When Ga₃AlPSb₃ in No. 8 is calculated with PBE, the a is 14.14 Å, the unit-cell parameter b is 4.275 Å, the cell parameter along the c axis is 7.396 Å, the ρ is 4.769 g/cm^3, the mean nearest-neighbour distance is 2.539 Å and the β (conventional cell) is 100.0 °. When LaTiPb in No. 194 is calculated with PBE, the formation energy is -0.14 eV atom⁻¹.